Si(001)/SiO2/HfO2 (model 2), O atom (bonded to 2 Si at 1.63 to 1.64 Å with an angle of 149°; 2.0 Å from the defect's centre; at the Si/SiO2 interface at the channel's upper face) at a Si dangling bond (backed by two Si and one O) with added F (charge 0; 0.1 Å into the amorphous SiO2 from the Si/SiO2 interface at the channel's upper face) in a stack by hybrid DFT (HSE06) (remark: one small model of the interface) → intrinsic-atomic-orbital (IAO) charge of O (ground state) -0.90 e